Calculated properties

B3LYP-D4/C-PCM run on the third transition state in the aqueous cleavage of the Si-O bond of SiF3-OSi(OH)3 (a cluster model of SiO2) by HO2⁻ (keeping its O-O bond), 3 further explicit waters, etchant at 1 mol/L, associative path; at this point: Si-O forms finished: Si–O_LG distance (LG: leaving group) = 1.664 Å, magnitude of the unstable-mode frequency = 76 cm-1, length of the partially formed Si-O bond = 2.912 Å, ∠(incoming group···central atom–leaving group) = 78 deg
B3LYP-D4/C-PCM run on first intermediate in the aqueous cleavage of the Si-O bond of Si(OH)2-O in the ring Si(OH)2O(Si(OH)2O) (a cluster model of strained SiO2) by water, 3 further explicit waters, in pure water, associative path; at this point: adduct finished: Si–O_LG distance (LG: leaving group) = 1.700 Å